DFT results

SnGeSe3S (P1)
functional: PET-OMat-S (machine-learned potential)
formation energy per atom: -0.30 eV per atom

Ru2PSb (Pmn21)
functional: PW91
remark: doubtful: it includes the strain energy of another functional's geometry
formation energy per atom: -0.25 eV per atom

Ag3Ca3AsP2 (P-6, No. 174)
functional: SevenNet-0 (machine-learned potential)
formation energy per atom: -0.76 eV per atom

BiIn7Ag4 (Amm2, No. 38)
functional: optB88-vdW
remark: doubtful: it includes the strain energy of another functional's geometry
formation energy per atom: 0.02 eV per atom

Sc3In2N5 (Immm)
functional: DFT-PBEsol
formation energy per atom: -1.16 eV per atom

Zr3Sc4O12 (R-3, No. 148)
functional: SevenNet-0+D3(BJ) (machine-learned potential)
formation energy per atom: -3.50 eV per atom

IrTe2 (C2/m)
functional: AM05
remark: doubtful: it includes the strain energy of another functional's geometry
formation energy per atom: -0.23 eV per atom

CrCsCl3 (C2/m, No. 12)
functional: SevenNet-l3i5 (machine-learned potential)
remark: not the ground state
formation energy per atom: -1.45 eV per atom

SnSi5C3Ge3 (Cm, No. 8)
functional: PBE+D3
remark: doubtful: it includes the strain energy of another functional's geometry
formation energy per atom: 0.35 eV per atom

ZrTi3O8 (C222)
functional: DFT-r2SCAN
remark: doubtful: it includes the strain energy of another functional's geometry
formation energy per atom: -3.45 eV per atom

SnHfS2Se2 (Cm, No. 8), 2D sheet, 1 monolayer
functional: DFT (LDA)
formation energy per atom: -0.91 eV per atom

Ga2NAs (P3m1)
functional: PET-OMAD-S (machine-learned potential)
formation energy per atom: -0.11 eV per atom

Cu3In2ScO6 (C2/m, No. 12)
functional: r²SCAN+D3(BJ)-ATM
remark: doubtful: it includes the strain energy of another functional's geometry
formation energy per atom: -1.74 eV per atom

In2PAs (Pm)
functional: DFT-PBEsol
formation energy per atom: -0.20 eV per atom

NbW3S8 (Pm)
functional: rev-vdW-DF2
formation energy per atom: -0.86 eV per atom

Pb3GeSe4 (I4/mmm)
functional: DFT-r2SCAN
remark: doubtful: it includes the strain energy of another functional's geometry
formation energy per atom: -0.50 eV per atom

Bi3SbTe6 (Pm, No. 6)
functional: DFT (LDA)
remark: doubtful: it includes the strain energy of another functional's geometry
formation energy per atom: -0.19 eV per atom

LuSbO3 (R-3, No. 148)
functional: DFT-PBE
formation energy per atom: -2.21 eV per atom

Pd2Cd3HgAl2 (Pm)
functional: MACE-MPA-0 (machine-learned potential)
formation energy per atom: -0.24 eV per atom

Si2CGe (Pmn21)
functional: SevenNet-0 (machine-learned potential)
formation energy per atom: 0.20 eV per atom

GaIn2ScO6 (R3, No. 146)
functional: DFT (LDA)
formation energy per atom: -2.48 eV per atom

NaLiO4 (P2/m)
functional: DFT-PBEsol
formation energy per atom: -0.87 eV per atom

VN (P63mc, No. 186)
functional: DFT-PBEsol
remark: doubtful
formation energy per atom: -0.97 eV per atom
experiment: VN (face centred cubic, Fm-3m): formation enthalpy = -218 kJ/mol

C14 Os2Zr
functional: DFT-r2SCAN
formation energy per atom: -0.45 eV per atom

double perovskite NbYBa2O6
functional: DFT-r2SCAN
formation energy per atom: -3.40 eV per atom

ordered HgS0.2Te0.8 (Imm2, No. 44)
functional: PBE+D3
remark: doubtful: it includes the strain energy of another functional's geometry
formation energy per atom: -0.14 eV per atom

Ti2PbCaO5S (Amm2, No. 38)
functional: SevenNet-0 (machine-learned potential)
formation energy per atom: -2.51 eV per atom

ordered Na0.5Li0.5Ag4Cl5 (P-1, No. 2)
functional: SCAN
remark: doubtful: it includes the strain energy of another functional's geometry
formation energy per atom: -0.88 eV per atom

Cd3SSeTe (Imm2, No. 44)
functional: DFT-PBEsol
remark: doubtful: it includes the strain energy of another functional's geometry
formation energy per atom: -0.48 eV per atom

La2SO6 (C2/c, No. 15)
functional: MACE-MPA-0+D3(BJ) (machine-learned potential)
formation energy per atom: -3.03 eV per atom

ordered K0.5Na0.5Ta0.5Nb0.5O3 (Pmmm, No. 47)
functional: DFT-r2SCAN
remark: doubtful: it includes the strain energy of another functional's geometry
formation energy per atom: -2.86 eV per atom

GaPd2Sb (Pmn21, No. 31)
functional: MACE-MPA-0 (machine-learned potential)
formation energy per atom: -0.52 eV per atom